Computed values

BaPt2Zn4, film with its surfaces parallel to the (100) planes, around 8 Å in thickness, indices relative to the ordered structure's axes, outermost Zn exchanged for Ga / GAM / work function 3.73 eV
NbRuTaW (F-43m, cubic), (1 1 0) surface, film thickness 6.7 Å / TASK (remark: doubtful) / density of states within about 0.2 eV of the Fermi level 0.779 states/eV per atom